With DFT (PBE), we obtain for the (100) surface of HfTiCSi (Pmn21, #31) (9.1 Å slab) a vacuum work function of 3.34 eV.